First-principles data

(001) face of bare monoclinic HfO2, ordered monolayer of the thiol C11H22S (R-SH → RS* + H*, R = undec-10-enyl, H* on a surface anion), 3.79 molecules per nm², 1 per cell by rev-vdW-DF2 (remark: this kind of calculation missed its lab check; such changes were mostly too negative; the surface may rebuild to a lower form) -> change in work function on coating (the step in the vacuum level, with no band bending) -0.23 eV